DFT results

Crystal & Symmetry & Case & experiment & Theory & Remark & Magnetic moment [μB/atom] \\
\hline
TaCrGe(10$\bar{1}$0) slab & P$\bar{6}$2m, hexagonal & 5.8 Å film & - & r2SCAN meta-GGA & - & 0.56 \\
BaCo$_{2}$F$_{6}$ & P$\bar{3}$1m, trigonal & - & - & DFT (PBEsol) & - & 0.67 \\
Co$_{2}$PdNi$_{2}$(10$\bar{1}$1) slab & R$\bar{3}$m, rhombohedral & 8.8 Å film & - & TM & - & 1.07 \\
scheelite gadolinium niobate(001) slab & - & 11.0 Å film & - & r2SCAN meta-GGA & - & 1.17 \\
Mn$_{2}$FeGe(110) slab & F$\bar{4}$3m, cubic & 4.0 Å film & - & DFT (PBEsol) & - & 2.11 \\
TaRuO$_{4}$(110) slab & I4$_{1}$md, tetragonal & 9.6 Å film & - & HSE06 hybrid DFT & - & 0.17 \\
Y$_{3}$PdAl$_{3}$Si$_{2}$ & - & (10$\bar{1}$0) slab, about 12 Å thick (on the ordered crystal's own axes), with Gd for the outermost Y & - & HISS & - & 0.78 \\
MnFe$_{3}$Co & - & (010) slab, about 8 Å thick (on the ordered crystal's own axes), with Pd for the outermost Mn & - & r2SCAN meta-GGA & - & 2.43 \\
Sc2CrF8 & C2/m & (110) surface, 10.2 Å film & - & DFT (PBEsol) & - & 0.36 \\
Co$_{3}$Ni$_{5}$ & P2/m, monoclinic & - & - & r2SCAN meta-GGA & - & 1.12 \\
Mn$_{4}$Co$_{3}$Ni & I4/mmm, tetragonal & - & - & r2SCAN meta-GGA & - & 2.14 \\
VNi$_{8}$(101) slab & I4/mmm, tetragonal & 9.4 Å film & - & r2SCAN meta-GGA & doubtful & 0.33 \\
CrIr$_{3}$(111) slab & Pm$\bar{3}$m, cubic & 6.5 Å film & - & r2SCAN+SOC & doubtful & 0.47 \\
Heusler MnCu$_{2}$In & - & - & saturation moment per atom = 0.988 μB (L2_1) & HSE06 hybrid DFT & - & 1.07 \\
Al$_{2}$V$_{2}$O$_{7}$(001) slab & C2/c, monoclinic & 9.7 Å film & - & MGGAC & - & 0.18 \\
Co2PdNi4 & R-3m & - & - & r2SCAN+rVV10 & - & 1.01 \\